First-principles data

According to r2SCAN, orthorhombic WMoIrAg in Pmma, no. 51 has an a of 4.482 Å, a unit cell dimension b of 2.761 Å, a length of lattice vector c of 9.919 Å, a mass per unit volume of 15.69 g/cc, a nearest-neighbor distance averaged over all atoms of 2.748 Å and a shortest interatomic distance of 2.723 Å.
According to r2SCAN, tetragonal Cs2YbCl4 in I4/mmm, no. 139 has an a of 5.313 Å, a length of lattice vector c of 17.27 Å, a mass per unit volume of 3.955 g/cc, a nearest-neighbor distance averaged over all atoms of 2.897 Å and an average distance between each Cl atom and its closest neighbour of 2.674 Å.
According to r2SCAN, a gallium atom occupying a zinc lattice site in cubic Ti2PdZn in F-43m, no. 216 (1 of 8 replaced) has an a of 6.268 Å, an average distance from the dopant site to its 8 nearest neighbors of 2.726 Å and a relative change in mean atomic volume of 0.282 %.
At the r2SCAN level, Re substituting for Pb in rock-salt PbTe in Fm-3m (12.5% Re) shows an a of 6.421 Å, an average distance from the dopant site to its 6 nearest neighbors of 2.815 Å and a relative change in mean atomic volume of -5.125 %.
At the r2SCAN level, a nickel atom occupying an indium lattice site in chalcopyrite CuInS2 (1 of 10 replaced) shows an a of 5.485 Å, a length of lattice vector c of 11.05 Å, an average distance from the dopant site to its 4 nearest neighbors of 2.261 Å and a relative change in mean atomic volume of -2.064 %.
According to r2SCAN, a bromine atom occupying a nitrogen lattice site (site 2 of 2) in cubic Mg3N2 in Ia-3, no. 206 (1 of 16 replaced) has an a of 10.14 Å, an average distance from the dopant site to its 6 nearest neighbors of 2.607 Å and a relative change in mean atomic volume of 6.394 %.
At the r2SCAN level, a sulfur atom occupying an oxygen lattice site (3-fold site) in monoclinic CaPt2AuO6 in C2/m, no. 12 (1 of 18 replaced) shows an a of 7.294 Å, a unit cell dimension b of 10.42 Å, a length of lattice vector c of 3.347 Å, an average distance from the dopant site to its 3 nearest neighbors of 2.217 Å and a relative change in mean atomic volume of 3.194 %.
According to r2SCAN, Ge substituting for Au in purple plague (AuAl2) in Fm-3m (1 in 8) has an a of 6.008 Å, an average distance from the dopant site to its 8 nearest neighbors of 2.692 Å and a relative change in mean atomic volume of 0.127 %.
According to r2SCAN, a nickel atom occupying a gold lattice site in monoclinic TiAu4 in C2/m, no. 12 (1 of 24 replaced) has an a of 9.222 Å, a unit cell dimension b of 3.951 Å, a length of lattice vector c of 6.496 Å, an average distance from the dopant site to its 12 nearest neighbors of 2.816 Å and a relative change in mean atomic volume of -1.349 %.
At the PBEsol level, Ag substituting for Ni (site 1 of 4) in Fe6PtPdNi4 in P4mm (25% Ag) shows an a of 2.593 Å, a length of lattice vector c of 21.85 Å, an average distance from the dopant site to its 12 nearest neighbors of 2.710 Å and a relative change in mean atomic volume of 4.660 %.
At the r2SCAN level, Au3CuIn2Sn6 in P-3m1 shows an a of 4.422 Å, a length of lattice vector c of 17.20 Å, a mass per unit volume of 9.102 g/cc, a nearest-neighbor distance averaged over all atoms of 2.809 Å and a shortest interatomic distance of 2.740 Å.
At the r2SCAN level, an antimony atom occupying a selenium lattice site in monoclinic Rb2Cd2OSe2 in C2/m, no. 12 (1 of 8 replaced) shows an a of 13.31 Å, a unit cell dimension b of 4.270 Å, a length of lattice vector c of 7.951 Å, an average distance from the dopant site to its 3 nearest neighbors of 2.831 Å and a relative change in mean atomic volume of 1.987 %.
At the r2SCAN level, In6GaAs6Sb in Cm shows an a of 18.90 Å, a unit cell dimension b of 4.312 Å and a length of lattice vector c of 10.59 Å.
At the r2SCAN level, trigonal Pt2NiCu9 in P-3m1, no. 164 shows an a of 5.156 Å, a length of lattice vector c of 6.300 Å, a mass per unit volume of 11.69 g/cc, a nearest-neighbor distance averaged over all atoms of 2.539 Å and a shortest interatomic distance of 2.524 Å.
At the r2SCAN level, a selenium atom occupying an iodine lattice site in tetragonal Cs2CaCl2I2 in I4/mmm, no. 139 (1 of 10 replaced) shows an a of 5.479 Å, a length of lattice vector c of 19.09 Å, a mean distance between the dopant and the closest atom of 2.942 Å and a relative change in mean atomic volume of -0.573 %.
At the PBEsol level, a palladium atom occupying a vanadium lattice site in spinel Mg2VO4 (1 of 4 replaced) shows an a of 8.422 Å, an average distance from the dopant site to its 4 nearest neighbors of 2.080 Å and a relative change in mean atomic volume of 3.425 %.
At the r2SCAN level, rhombohedral Au3Zn in R-3m, no. 166 shows an a of 2.944 Å and a length of lattice vector c of 26.82 Å.
At the PBEsol level, a manganese atom occupying a tantalum lattice site in cubic TaCo2Cu in Fm-3m, no. 225 (1 of 8 replaced) shows an a of 5.747 Å, an average distance from the dopant site to its 8 nearest neighbors of 2.430 Å and a relative change in mean atomic volume of -1.290 %.
According to r2SCAN, monoclinic Ga5Al3As2Sb6 in Pm, no. 6 has an a of 7.367 Å, a unit cell dimension b of 4.257 Å and a length of lattice vector c of 14.02 Å.
According to r2SCAN, a gallium atom occupying an aluminum lattice site in orthorhombic In3AlPAs3 in Pmm2, no. 25 (1 of 4 replaced) has an a of 4.190 Å, a unit cell dimension b of 4.207 Å, a length of lattice vector c of 11.91 Å, an average distance from the dopant site to its 4 nearest neighbors of 2.465 Å and a relative change in mean atomic volume of 0.038 %.
At the HSE06 level, a tellurium atom occupying a sulfur lattice site (site 1 of 5) in triclinic Cs2Ba3Cu2Sb2S10 in P-1, no. 2 (1 of 20 replaced) shows an a of 7.520 Å, a unit cell dimension b of 9.060 Å, a length of lattice vector c of 9.531 Å, an average distance from the dopant site to its 3 nearest neighbors of 2.708 Å and a relative change in mean atomic volume of 2.029 %.
At the r2SCAN level, orthorhombic FrNaS in Cmcm, no. 63 shows an a of 7.133 Å, a unit cell dimension b of 8.537 Å, a length of lattice vector c of 7.306 Å, a mass per unit volume of 4.152 g/cc, a nearest-neighbor distance averaged over all atoms of 2.907 Å and an average distance from Na to its 2 nearest neighbors of 2.621 Å.
At the r2SCAN level, a ruthenium atom occupying an iridium lattice site in half-Heusler TaIrGe (1 of 8 replaced) shows an a of 5.980 Å, an average distance from the dopant site to its 8 nearest neighbors of 2.566 Å and a relative change in mean atomic volume of -0.167 %.
According to PBEsol, Cd substituting for Ga (site 1 of 3) in Mg2PdGa8 in Cmmm (1 in 24) has an a of 5.934 Å, a unit cell dimension b of 5.952 Å, a length of lattice vector c of 11.04 Å, an average distance from the dopant site to its 12 nearest neighbors of 3.005 Å and a relative change in mean atomic volume of 0.779 %.